Computed values

r2SCAN meta-GGA gives CoTiZr$_{4}$ (P4/mcc) a bare plasma frequency ω$_{pl}$ of 1.88 eV, a square root of the mean-square Fermi velocity of 1.73 ×10⁵ m/s, a ρ$_{0λ}$ product of 26.6 ×10⁻¹⁶ Ω m², a smallest intraband plasma frequency of 1.77 eV, a largest principal value of ω$_{p}$ of 2.08 eV and a resistivity–mean free path product along the best axis of 24.2 ×10⁻¹⁶ Ω m². r2SCAN meta-GGA predicts that CuHf$_{4}$Ru$_{3}$ (Pmmm) has a bare plasma frequency ω$_{pl}$ of 4.09 eV, a square root of the mean-square Fermi velocity of 4.83 ×10⁵ m/s, a ρ$_{0λ}$ product of 15.5 ×10⁻¹⁶ Ω m², a smallest intraband plasma frequency of 3.63 eV, a largest principal value of ω$_{p}$ of 4.39 eV and a resistivity–mean free path product along the best axis of 14.0 ×10⁻¹⁶ Ω m². r2SCAN meta-GGA gives Co3CuGa4 (P4/mmm) a bare plasma frequency ω$_{pl}$ of 4.18 eV, a square root of the mean-square Fermi velocity of 5.14 ×10⁵ m/s, a ρ$_{0λ}$ product of 14.8 ×10⁻¹⁶ Ω m², a smallest intraband plasma frequency of 2.50 eV, a largest principal value of ω$_{p}$ of 4.81 eV and a resistivity–mean free path product along the best axis of 11.2 ×10⁻¹⁶ Ω m². r2SCAN meta-GGA predicts that Al$_{2}$PtV (P4/mmm) has a bare plasma frequency ω$_{pl}$ of 4.15 eV, a square root of the mean-square Fermi velocity of 4.97 ×10⁵ m/s, a ρ$_{0λ}$ product of 14.9 ×10⁻¹⁶ Ω m², a smallest intraband plasma frequency of 3.56 eV, a largest principal value of ω$_{p}$ of 4.42 eV and a resistivity–mean free path product along the best axis of 12.8 ×10⁻¹⁶ Ω m².